Computed values

r2SCAN, with a whole hole predicts that SrB2O3F2 (P31m) (element: B, hole: whole) has a first-inflection energy of the boron K absorption edge with a full 1s core hole of 196.2 eV, a full-core-hole first-peak position in B 1s XAS of 196.5 eV, an absorption cross-section at the first B K-edge peak with a full core hole of 10.958 Mb and a position of the most intense feature in the boron K-edge spectrum calculated with a full 1s hole of 196.5 eV.
r2SCAN+rVV10 predicts that CrBS3 (R-3c) has a magnetic moment per atom of 0.00 μ_B/atom.
r2SCAN+rVV10 gives ScIn2S4 (Imma) a bulk modulus B0 of 66 GPa.
r²SCAN predicts that PdSe2 (Pnnm) has a formation enthalpy of -0.28 eV atom⁻¹.
r2SCAN+rVV10 predicts that Li2UP2 (P-3m1) has a density ρ of 5.50 g/cm^3, a ΔE vs. competing phases of -2 meV/atom and an atomisation energy per atom of 4.25 eV atom⁻¹.
HSE06 predicts that AlGe2P (R3m) (temperature: 300) has a highest principal lattice thermal conductivity at 300 K from the Peierls–Boltzmann equation with the HSE06 hybrid functional of 55.58 W/mK, a mean phonon thermal conductivity κph at 300 K for isotopically pure material (Boltzmann transport, HSE06) of 55.02 W/mK, a fraction of the scattering of heat-carrying phonons arising from four-phonon (4ph) processes in an HSE06 Boltzmann transport calculation at 300 K of 6.9 %, a mean free path above which phonons carry half of the heat at 300 K (Boltzmann transport, HSE06) of 169.6 nm, an a-axis lattice thermal conductivity at 300 K (BTE, HSE06) of 55.58 W/mK and a b-axis lattice thermal conductivity at 300 K (HSE06, phonon BTE) of 55.58 W/mK.
r²SCAN gives PbCuOTe (P4/nmm) a smallest eigenvalue of the plasma frequency tensor of 1.74 eV, a second-largest principal plasma energy ħω_p as a fraction of the largest of 1, a solar absorptivity of a planar surface of 64 %, a luminous transmittance in daylight (200 nm film) of 16 %, a quasi-static Q_LSPR (−ε1/ε2) at 555 nm of 0.00 and a reflectivity at 555 nm of 10 %.
fully quasi-harmonic phonons in HSE06 (with r2SCAN's k-mesh correction) predicts that calcite-type AlBO3 (R-3c) has a directionally averaged coefficient of linear thermal expansion at 300 K from HSE06 within the full quasiharmonic approximation of 5.5 ppm/°C.
r²SCAN gives Sr21La6O26 (R3m) (remark: the magnetic order is undecided) a magnetic moment per atom of 0.00 μ_B/atom.
r²SCAN gives the (010) surface of OsSi2S2 (P21/c) an E_surf of 1.01 J/m².
r²SCAN gives Nb2B (I4/m) an average volume per atom of 13.7 Å^3/atom.
r²SCAN gives FePd3 (P63/mmc) a maximum local magnetic moment of 3.58 Bohr magnetons, a net magnetization of 0.87 T, a magnitude of the spin polarization at the Fermi level of 53 % and a magnetic energy difference ΔE = E_other − EFM (lowest-energy other order) of 113 meV per magnetic atom. Experimentally, FePd3 (Cu3Au type, Pm-3m) has an ordered moment of 2.86 μB (for Fe) and a saturation moment per atom of 1.06 μB (300 K).
r2SCAN+rVV10 gives Au3TaTe4 (P-43m) an average volume per atom of 30.1 Å^3/atom.
r²SCAN gives Li2Te (P4/nmm) a magnetic moment per atom of 0.00 μ_B/atom.
r2SCAN+rVV10 predicts that Zr6TeS17 (Pm) has an average volume per atom of 21.6 Å^3/atom.
HSE06 gives NaSr2Y2AsS4 (C2/m) (carriers: holes) a mh* in the lightest direction (HSE06) of 0.29 mₑ, a maximum effective mass of holes over all directions with the HSE06 hybrid functional of 2.39 mₑ, an assured hole DOS mass mdh calculated with the HSE06 hybrid functional of 0.93 mₑ, a HSE06 hole complexity factor of 1.6, an assured HSE06 complexity factor for holes of 1.6 and a smallest HSE06-calculated vertical energy distance from the hole band to the next band near the VB edge of 0.88 eV.
r²SCAN predicts that Co3Te4 (Fd-3m) has a density ρ of 7.45 g/cm^3, an atomisation energy per atom of 3.40 eV atom⁻¹ and a density of states at the Fermi level of 0.247 per eV per atom.
r2SCAN+rVV10 predicts that Hg4As3P5 (P1) has a formation enthalpy of 0.04 eV atom⁻¹.
r2SCAN+D4 predicts that YBiAlTe3 (P-3m1) has a density ρ of 5.61 g/cm^3 and a ΔE vs. competing phases of 70 meV/atom.
Boltzmann equation in PET-MAD, on a structure that the potential relaxed and DFT didn't predicts that ZnNiPt2O6 (Cmmm) (temperature: 300) has a Tr(κL)/3 at 300 K (BTE, ML interatomic potential) of 22.27 W/mK, a κL along the highest-κL direction (BTE, MLIP, 300 K) of 35.43 W/mK, a lattice thermal conductivity along the least conductive direction at 300 K (BTE, machine-learned potential) of 11.25 W/mK, a MLIP-based Boltzmann-transport lattice thermal conductivity anisotropy (highest/lowest direction) at 300 K of 3.15, a mean phonon thermal conductivity κph at 300 K for isotopically pure material (Boltzmann transport, machine-learned force field) of 22.73 W/mK and an average fractional linewidth Γ/ω at T = 300 K from the phonon BTE with an ML potential of 1.55 %.
r²SCAN predicts that V2BN (Cmcm) has a maximum local magnetic moment of 0.51 Bohr magnetons, a net magnetization of 0.00 T, a magnitude of the spin polarization at the Fermi level of 0.00 % and a magnetic energy difference ΔE = E_other − EFM (lowest-energy other order) of -5 meV per magnetic atom.
r²SCAN predicts that TiW3B4 (Pmm2) has a magnetic moment per atom of 0.00 μ_B/atom.
r²SCAN gives Ti4VCN4 (I4/mmm) an average volume per atom of 9.4 Å^3/atom.
r²SCAN gives the (001) face of ordered Mg0.5Zn0.5Cl2 (P2/m) an E_surf of 0.02 J/m².
HSEsol, of the electrons alone, at long wavelengths predicts that cubic BaZrO3 (Pm-3m) has an index of refraction (n) of 2.071 and a Δn of 0.000.
HSE06 predicts that Li3Nd3Te2O12 (Ia-3d) (remark: 4f levels left out) has a calculated min. direct gap of 5.31 eV.
r2SCAN+U predicts that Cs4CoTiO6 (C2/m) (temperature: 300) (remark: without scattering by spins) has a largest principal value of the r2SCAN+U BTE lattice thermal conductivity tensor at 300 K of 1.42 W/mK, an average lattice thermal conductivity of the isotopically pure crystal at 300 K (BTE, r2SCAN+U) of 0.90 W/mK, a BTE-calculated LTC along the a axis at 300 K using r2SCAN+U of 0.62 W/mK, a lattice contribution to the thermal conductivity along b at 300 K (Peierls–Boltzmann equation, r2SCAN with a Hubbard U correction) of 1.42 W/mK and a lattice thermal conductivity along the c axis at 300 K (BTE, r2SCAN+U) of 0.67 W/mK.
r²SCAN gives Li3CuS8 (Pc) a formation enthalpy of -0.53 eV atom⁻¹.
r2SCAN+rVV10 predicts that KSc2ZrO2N2 (R-3m) has a polarization contrast in reflectance at 633 nm of 33 points.
HSE06 gives Li2TiS3 (Fddd) a calculated E_gap of 1.63 eV.
r²SCAN gives TiNb2AlB8 (P6/mmm) a magnetic moment per atom of 0.00 μ_B/atom.
isotropic Eliashberg theory in r2SCAN predicts that Ni2Cu2H3 (Cmmm) (spin-orbit: if heavy) has a r2SCAN-based isotropic Migdal–Eliashberg critical temperature corrected for spin-orbit interaction where applicable of 0.4 K.